DFT results

r²SCAN gives Mn2Ba3O8 (space group R-3m, No. 166) a maximum site-projected spin moment of 1.678 Bohr magnetons.
LDA predicts that a sheet of VTeSe (space group P3m1) (1 layer) has a maximum site-projected spin moment of 0.571 Bohr magnetons.
r²SCAN predicts that a (001)-oriented K2NiF4-type MnSr2O4 surface (film 6.3 angstroms in thickness) (remark: not the ground state) has a maximum site-projected spin moment of 2.772 Bohr magnetons.
LDA gives the (111) surface of CeB6 (space group Pm-3m) (4.7 Å film) a maximum site-projected spin moment of 0.459 Bohr magnetons.